First-principles data

Calculations on the (100) face of orthorhombic AlZnCa (Imm2) (9.0 Å thick film) with BLYP (remark: doubtful) yield a density of states N(E) averaged over approximately EF ± 0.2 eV of 0.657 states/eV per atom.

With PBEsol, we obtain for a bismuth-for-antimony substitution in hexagonal CuHf5Sb3 (P63/mcm) (1/12 substitution) a ΔE_sub of 0.96 eV.

Calculations on trigonal V2UO6 (P-31m) with HSE06 yield a maximum local spin moment of 1.163 μB.

Calculations on an isolated sheet of hexagonal AsSeCl (P63mc) (2L) with HISS (remark: doubtful) yield an IP of 7.70 eV.

Calculations on the (100) face of tetragonal In7Pd2Sc (I4/mmm) (9.0 Å thick film) with BEEF-vdW (remark: doubtful) yield a density of states N(E) averaged over approximately EF ± 0.2 eV of 0.633 states/eV per atom.

With PBEsol, we obtain for the (001) surface of Ti4In2C (I41/amd) (6.4 Å film) a density of states N(E) averaged over approximately EF ± 0.2 eV of 0.982 states/eV per atom.

With PBEsol, we obtain for the (100) face of orthorhombic TiWO4 (P21212) (9.3 Å thick film) a surface energy σ of 1.27 J/m2.

With PBEsol, we obtain for Hg2Zn7CdS4Se6 (Cm) a hole eff. mass (directional harmonic avg.) of 0.233 m_0 and a formation energy referenced to the R3m phases of HgZn4S2Se3 and HgCd4S2Se3 of 6.508 meV atom⁻¹.

With PBEsol, we obtain for the (10-10) face of trigonal NiCo2La6 (P-31m) (11.9 Å thick film) a density of states N(E) averaged over approximately EF ± 0.2 eV of 1.152 states/eV per atom.

Calculations on a (110) thin film of AuPt2Hf (≈12 Å thick, Au → Ag substitution at the outermost Au sites) with HSE06 yield a density of states N(E) averaged over approximately EF ± 0.2 eV of 0.282 states/eV per atom.

Calculations on orthorhombic Ti4SiCN (Cmc21) with HSEsol yield a calculated band gap of 0.00 eV.

With PBEsol, we obtain for the (100) face of tetragonal In2La4O (I4/mmm) (4.9 Å thick film) a density of states N(E) averaged over approximately EF ± 0.2 eV of 0.795 states/eV per atom.

With PET-OMat-S (machine-learned potential), we obtain for tetragonal CoTa8 (I4/mmm) a mean atomic volume of 17.4 A^3/atom.

With LDA, we obtain for the (001) face of orthorhombic AlCuNi (Cmcm) (9.5 Å thick film) (remark: doubtful: it includes the strain energy of another functional's geometry) a surface energy σ of 2.20 J/m2.

Calculations on tetragonal AuPtRhTi (I-4m2) with vdW-DF3-opt1 (remark: doubtful: it includes the strain energy of another functional's geometry) yield a formation enthalpy of -0.62 eV atom⁻¹.

Calculations on Mn3Co (Fm-3m) with MEAM (force field) yield a wavenumber of the lowest-lying optical phonon at the Brillouin zone centre (negative if imaginary) of 167.0 cm^-1.

With HSE06, we obtain for the (100) face of tetragonal InCo2Hf2 (P4/mbm) (10.6 Å thick film) a calculated band gap of 0.00 eV.

Calculations on a neutral iridium-on-tin antisite (site 2 of 3) in tetragonal Sn4AgIr3Sr2 (P-4m2) (30 atoms per supercell) with PBEsol yield a density of states N(E) averaged over approximately EF ± 0.4 eV of 0.662 states/eV per atom.

With HSE06, we obtain for the (11-20) surface of CaVB4 (P6/mmm) (9.1 Å film) a density of states N(E) averaged over approximately EF ± 0.2 eV of 0.179 states/eV per atom.

Calculations on the (010) face of orthorhombic Zn2NiPd3 (Cmmm) (19.0 Å thick film) with HISS yield a calculated band gap of 0.00 eV.

Calculations on a neutral nickel-on-phosphorus antisite (5-fold site) in tetragonal Ni3Ca2P4 (P-4m2) (pure-element reservoirs, 36-atom supercell) with LDA (remark: doubtful: it includes the strain energy of another functional's geometry) yield an energy of formation of 2.21 eV.

Calculations on an yttrium-for-strontium substitution in double perovskite NbGdSr2O6 (12.5% Y-doped) with HISS yield a calculated ε(lowest unoccupied) − ε(highest occupied) of 0.226 eV, a total spin magnetic moment of the cell of 29 μB and a maximum local spin moment of 6.919 μB.

With r2SCAN, we obtain for orthorhombic Rb3CsF8 (Immm) (remark: doubtful: the average over energy may be far from the value at the Fermi level itself, and can even change the other way) a density of states N(E) averaged over approximately EF ± 0.4 eV of 0.796 states/eV per atom.

Calculations on the (100) surface of Ag2Sn (I4/mmm) (7.3 Å film) with HSE06 yield a density of states N(E) averaged over approximately EF ± 0.2 eV of 0.347 states/eV per atom.

With HISS+SOC, we obtain for the (100) surface of AgBiSF2 (Cmcm) (5.7 Å film) a conduction band minimum below the vacuum level of 3.86 eV.

With HSE06, we obtain for the neutral barium vacancy (3-fold site) in rhombohedral Ba4N2HBr (R-3m) (pure-element reservoirs, 32-atom supercell) an energy of formation of 3.76 eV.

Calculations on a neutral H interstitial in CrAl8 (I4/mmm) (27-atom cell) with r²SCAN+rVV10 yield a density of states N(E) averaged over approximately EF ± 0.4 eV of 0.421 states/eV per atom, a spin polarization near EF of 4.02 %, a total spin magnetic moment of the cell of 9.888 μB and a maximum local spin moment of 3.158 μB.

Calculations on the (11-20) face of hexagonal KTe (P63/mmc) (13.9 Å thick film) with N12 yield an IP of 3.50 eV.

With LDA, we obtain for orthorhombic PdHfGe (Pnma) (remark: doubtful: it includes the strain energy of another functional's geometry) a formation enthalpy of -0.88 eV atom⁻¹.

Calculations on a nickel-for-zinc substitution (8-fold site) in orthorhombic Zn3Ca5 (Fmmm) (1/12 substitution) with r2SCAN yield a density of states N(E) averaged over approximately EF ± 0.4 eV of 0.783 states/eV per atom.

With MACE-MPA-0 (machine-learned potential), we obtain for a neutral gallium-on-platinum antisite in rhombohedral GaPt6Ba2Ge (R-3m) (pure-element reservoirs, 30-atom supercell) an energy of formation of 0.12 eV.

With rVV10+SOC, we obtain for a (0001) thin film of Cu4Co (parent-cubic {111} orientation, thickness of about 10 Å, with replacement of the outermost copper by silver) an electron work function of 4.90 eV.